Within HSE06 ΔSCF, a Si atom (bonded to 2 Si at 2.35 to 2.38 Å and 1 Ge at 2.39 Å; 2.1 Å from the defect's centre; 4.8 Å into the Si0.75Ge0.25 from the interface) at a Si vacancy (charge -2; 4.5 Å into the Si0.75Ge0.25 from the interface) in a stack of SiO2 on Si0.75Ge0.25(110) strained to Si (remark: atoms' shifts narrowly missed their lab check; one small model of the interface; the frozen core made Si's shifts 12% too large in test molecules) is found to have a Si 2p chemical shift relative to the same atom in the absence of the defect of -1.13 eV.

Within LDA, In-doped wurtzite Al₀.₇₅Sc₀.₂₅N with In on 4.17% of cation sites (stress-free, one quasi-random Al34Sc12In2N48 cell) (remark: the same calculation in r2SCAN+rVV10 missed its lab check) is found to have a piezoelectric coupling coefficient kt^2 of 16.9 %.

The band of the rock of CH3 bonded to N (mixed with the antisymmetric deformation of CH3 bonded to N; the highest in wavenumber of 3 such; 2 modes per cell) at the reacting site after the step N-H* + SiMe2(NMe2)2 → N-SiMe(NMe2)2* + CH4 on (0001) face of beta-Si₃N₄ carrying 6.0 NH₂ sites and 6.0 NH sites per nm² (1.5 nm² cell) was studied in r2SCAN+rVV10 (remark: such values missed their lab check in r2SCAN+rVV10; the product may have lower forms), where its intensity-weighted mean harmonic frequency equals 1302 cm⁻¹.

Within r2SCAN+rVV10//rev-vdW-DF2, the reaction Ir(Cp)* + O* → Ir(cyclo[CCHCHCHCH])* + OH* on Ir(111) (remark: the same calculation in rev-vdW-DF2 missed its lab check) is found to have an Ea relative to separately adsorbed reactants of 1.95 eV.